RbF3 (space group R-3m) by PBE0 -> theoretical band gap 5.4 eV